Simulation summary

Compound & Space group & System & Theory & Result & experiment \\
\hline
monoclinic KNaBaGa₂O₂N₂ & #10 & - & r²SCAN & V/N 15.0 Å³ per atom & - \\
rock-salt GaAs(100) slab & - & - & r²SCAN & surface energy γ 0.37 J/m^2 & GaAs (F-43m): surface energy = 0.87 J/m² ((110) face, fracture energy, fracture experiments) \\
monoclinic La₂MgHfO₆ & #14 & temperature: 600 & r²SCAN & lattice thermal conductivity along [001] at 600 K obtained by solving the BTE with r2SCAN force constants 2.36 W/(m K) & - \\
orthorhombic Ca₅Sb₂Te₂ & #64 & - & r²SCAN+rVV10 & magnetic moment per atom 0.00 μB per atom & - \\